Calculated properties

tetragonal In4AuPdSc6 [I4/mmm, no. 139] / PET-MAD-S 1.6 (machine-learned potential) / single-crystal elastic constant C44 46.15 GPa / ν_VRH 0.291 / isotropic aggregate VP 4.061 km s⁻¹ / vt (polycrystal) 2.205 km s⁻¹ / Debye characteristic temperature from elastic data 264.8 K
tetragonal PbBa4TeSe4 [I4/m, no. 87] / PET-OMAD-S (machine-learned potential) / single-crystal elastic constant C44 12.16 GPa / ν_VRH 0.280 / isotropic aggregate VP 3.365 km s⁻¹ / vt (polycrystal) 1.861 km s⁻¹ / Debye characteristic temperature from elastic data 188.3 K
tetragonal SnCaS2 [P4/mmm, no. 123] / GGA-PBEsol / single-crystal elastic constant C44 18.78 GPa / ν_VRH 0.273 / isotropic aggregate VP 5.149 km s⁻¹ / vt (polycrystal) 2.879 km s⁻¹ / Debye characteristic temperature from elastic data 334.8 K
CdAs2 [I4122], at 1.5 GPa / PET-OMAD-S (machine-learned potential) / single-crystal elastic constant C44 31.04 GPa / ν_VRH 0.329
rhombohedral Cu3K3P2 [R-3m, no. 166] / PET-OMAD-S (machine-learned potential) / single-crystal elastic constant C44 14.91 GPa / ν_VRH 0.311 / isotropic aggregate VP 3.604 km s⁻¹ / vt (polycrystal) 1.889 km s⁻¹ / Debye characteristic temperature from elastic data 223.1 K
Ca4As2HBr [R-3m] / PET-OMAD-S (machine-learned potential) / single-crystal elastic constant C44 21.40 GPa / ν_VRH 0.273 / isotropic aggregate VP 3.959 km s⁻¹ / vt (polycrystal) 2.214 km s⁻¹ / Debye characteristic temperature from elastic data 252.1 K
tetragonal IrMnSrP2 [I-4m2, no. 119] / PET-OMat-S (machine-learned potential) / single-crystal elastic constant C44 29.79 GPa / ν_VRH 0.288 / isotropic aggregate VP 4.297 km s⁻¹ / vt (polycrystal) 2.346 km s⁻¹ / Debye characteristic temperature from elastic data 296.6 K
cubic Zn2PtZr [F-43m, no. 216] / GGA-PBEsol / single-crystal elastic constant C44 58.09 GPa / unscreened plasma energy averaged over polarisation directions 2.780 eV / bulk resistivity × MFP, directional mean 23.56 10⁻¹⁶ Ω m² / ν_VRH 0.413
hexagonal CoHfP [P-6m2, no. 187] / MACE-MPA-0 (machine-learned potential) / single-crystal elastic constant C44 103.4 GPa / ν_VRH 0.282 / isotropic aggregate VP 5.219 km s⁻¹ / vt (polycrystal) 2.877 km s⁻¹ / Debye characteristic temperature from elastic data 393.7 K
tetragonal CoRhTa2 [P4/mmm, no. 123] / PET-OMat-S (machine-learned potential) / single-crystal elastic constant C44 81.38 GPa / ν_VRH 0.369 / isotropic aggregate VP 4.537 km s⁻¹ / vt (polycrystal) 2.066 km s⁻¹ / Debye characteristic temperature from elastic data 280.9 K
tetragonal KRbCs2S2 [P-4m2, no. 115] / GGA-PBEsol / single-crystal elastic constant C44 4.33 GPa / maximum phonon frequency at Γ (simulation cell) 177.9 cm-1 / mixing energy relative to Rb3KS2 and Cs3KS2 in the P-4m2 structure 8.552 meV/atom / ν_VRH 0.340 / isotropic aggregate VP 2.802 km s⁻¹ / vt (polycrystal) 1.379 km s⁻¹
tetragonal ZnPt5Se [P4/mmm, no. 123] / SevenNet-l3i5 (machine-learned potential) / single-crystal elastic constant C44 40.36 GPa / ν_VRH 0.391 / isotropic aggregate VP 3.795 km s⁻¹ / vt (polycrystal) 1.607 km s⁻¹ / Debye characteristic temperature from elastic data 213.4 K
cubic PbFeCo2 [Fm-3m, no. 225] / HSE06 hybrid DFT / single-crystal elastic constant C44 66.11 GPa / largest atomic spin magnetic moment 3.367 μB / ν_VRH 0.248 / isotropic aggregate VP 3.907 km s⁻¹ / vt (polycrystal) 2.260 km s⁻¹ / Debye characteristic temperature from elastic data 306.9 K
AgIn3Sb2Te2 [P-4m2] / optB88-vdW / single-crystal elastic constant C44 17.13 GPa / ν_VRH 0.334 / isotropic aggregate VP 3.159 km s⁻¹ / vt (polycrystal) 1.579 km s⁻¹ / Debye characteristic temperature from elastic data 159.1 K
tetragonal InAg2Au [I-4m2, no. 119] / PET-OMat-S (machine-learned potential) / single-crystal elastic constant C44 28.61 GPa / ν_VRH 0.424 / isotropic aggregate VP 3.001 km s⁻¹ / vt (polycrystal) 1.091 km s⁻¹ / Debye characteristic temperature from elastic data 138.5 K
cubic CuAgLaCa [F-43m, no. 216] / r2SCAN meta-GGA / single-crystal elastic constant C44 22.90 GPa / ν_VRH 0.318 / isotropic aggregate VP 3.712 km s⁻¹ / vt (polycrystal) 1.918 km s⁻¹ / Debye characteristic temperature from elastic data 219.1 K
tetragonal Cu2LaGeSi [I4mm, no. 107] / SevenNet-l3i5 (machine-learned potential) / single-crystal elastic constant C44 49.31 GPa / ν_VRH 0.314 / isotropic aggregate VP 4.700 km s⁻¹ / vt (polycrystal) 2.449 km s⁻¹ / Debye characteristic temperature from elastic data 312.9 K
cubic InZnAuY [F-43m, no. 216] / GGA-PBEsol / single-crystal elastic constant C44 41.34 GPa / unscreened plasma energy averaged over polarisation directions 6.058 eV / bulk resistivity × MFP, directional mean 13.03 10⁻¹⁶ Ω m² / ν_VRH 0.358 / isotropic aggregate VP 3.628 km s⁻¹ / vt (polycrystal) 1.705 km s⁻¹
trigonal Mo3SSe5 [P3m1, no. 156] / rVV10 / single-crystal elastic constant C44 11.65 GPa / ν_VRH 0.259
hexagonal Na3P [P63/mmc] / PET-OMAD-S (machine-learned potential) / single-crystal elastic constant C44 11.10 GPa / ν_VRH 0.252 / isotropic aggregate VP 4.960 km s⁻¹ / vt (polycrystal) 2.858 km s⁻¹ / Debye characteristic temperature from elastic data 331.3 K
LuCuNO [P4/mmm] / PET-OMat-S (machine-learned potential) / single-crystal elastic constant C44 77.19 GPa / ν_VRH 0.281 / isotropic aggregate VP 5.402 km s⁻¹ / vt (polycrystal) 2.979 km s⁻¹ / Debye characteristic temperature from elastic data 434.4 K
AuAsO4 [I-4] / MACE-MPA-0 (machine-learned potential) / single-crystal elastic constant C44 22.24 GPa / ν_VRH 0.193 / isotropic aggregate VP 3.423 km s⁻¹ / vt (polycrystal) 2.113 km s⁻¹ / Debye characteristic temperature from elastic data 283.0 K
hexagonal PdIrGe [P-62m, no. 189] / SevenNet-l3i5 (machine-learned potential) / single-crystal elastic constant C44 36.41 GPa / ν_VRH 0.414 / isotropic aggregate VP 4.089 km s⁻¹ / vt (polycrystal) 1.568 km s⁻¹ / Debye characteristic temperature from elastic data 212.6 K
Pt8Ag [I4/mmm] / EAM (force field) / single-crystal elastic constant C44 79.40 GPa / ν_VRH 0.391 / isotropic aggregate VP 4.165 km s⁻¹ / vt (polycrystal) 1.761 km s⁻¹ / Debye characteristic temperature from elastic data 240.0 K
trigonal HgPb2SSe2 [P3m1, no. 156] / SevenNet-0 (machine-learned potential) / single-crystal elastic constant C44 1.96 GPa / ν_VRH 0.435 / isotropic aggregate VP 2.269 km s⁻¹ / vt (polycrystal) 0.771 km s⁻¹ / Debye characteristic temperature from elastic data 79.53 K
SrOs2O6 [P-31m] / SOGGA11 / single-crystal elastic constant C44 20.32 GPa / maximum phonon frequency at Γ (simulation cell) 633.3 cm-1 / ν_VRH 0.327 / isotropic aggregate VP 4.247 km s⁻¹ / vt (polycrystal) 2.151 km s⁻¹ / Debye characteristic temperature from elastic data 290.4 K
rhombohedral Zn5Mg2STe6 [R3m, no. 160] / PET-OMat-S (machine-learned potential) / single-crystal elastic constant C44 15.58 GPa / ν_VRH 0.312 / isotropic aggregate VP 3.664 km s⁻¹ / vt (polycrystal) 1.916 km s⁻¹ / Debye characteristic temperature from elastic data 206.6 K
hexagonal ZnPd2Hf [P6_3/mmc, no. 194] / PET-MAD-S 1.6 (machine-learned potential) / single-crystal elastic constant C44 39.89 GPa / ν_VRH 0.344 / isotropic aggregate VP 4.383 km s⁻¹ / vt (polycrystal) 2.136 km s⁻¹ / Debye characteristic temperature from elastic data 280.5 K
Ba2CoAuN [P4/mmm] / PET-OMat-S (machine-learned potential) / single-crystal elastic constant C44 17.87 GPa / ν_VRH 0.309 / isotropic aggregate VP 3.612 km s⁻¹ / vt (polycrystal) 1.898 km s⁻¹ / Debye characteristic temperature from elastic data 218.7 K
tetragonal GaGe2Sb [I-42d, no. 122] / PET-OMat-S (machine-learned potential) / single-crystal elastic constant C44 35.80 GPa / ν_VRH 0.245 / empirical-model Hv 4.209 GPa / isotropic aggregate VP 4.007 km s⁻¹ / vt (polycrystal) 2.330 km s⁻¹ / Debye characteristic temperature from elastic data 255.8 K
tetragonal Ga6InP7 [I-4m2, no. 119] / PET-MAD-S 1.6 (machine-learned potential) / single-crystal elastic constant C44 60.17 GPa / ν_VRH 0.246 / empirical-model Hv 7.022 GPa / isotropic aggregate VP 5.707 km s⁻¹ / vt (polycrystal) 3.310 km s⁻¹ / Debye characteristic temperature from elastic data 396.6 K
tetragonal GaCoMg [I4mm, no. 107] / HISS (remark: doubtful) / single-crystal elastic constant C44 63.28 GPa / ν_VRH 0.126 / isotropic aggregate VP 4.374 km s⁻¹ / vt (polycrystal) 2.861 km s⁻¹ / Debye characteristic temperature from elastic data 374.0 K